According to r2SCAN, Cs2Rh2NiS4 [Cmcm, orthorhombic] has a density of 4.746 g/cm³, a mean distance to the nearest neighbour of 2.538 Å, a lattice constant a of 14.91 Å, a lattice constant b of 10.28 Å and a lattice constant c of 6.009 Å.
At the r2SCAN level, Mn7Cr [I4/mmm, tetragonal] (remark: doubtful) shows a transverse speed of sound in a polycrystal of 3.746 km/s and an elastic Debye temperature of 524.0 K.